According to a study of an altermagnet's splitting in HSE06 (with r2SCAN+U's k-mesh correction), CoBrCl (space group Pmn21) (remark: from a coarse k-mesh) has an average altermagnetic spin splitting (HSE06) of 0.050 eV.
At the a test of r2SCAN+U's magnetic order (no splitting calculated) level, LiFeCrF₆ (space group P4₂nm) shows an average altermagnetic spin splitting (HSE06) of 0.000 eV.
At the a test of r2SCAN+U's magnetic order (no splitting calculated) level, Ca₂CrVO₆ (space group P2₁) shows an average altermagnetic spin splitting (HSE06) of 0.000 eV.
At the a study of an altermagnet's splitting in HSE06 (with r2SCAN+U's k-mesh correction) level, CdMnCl₄ (space group Fdd2) shows an average altermagnetic spin splitting (HSE06) of 0.052 eV.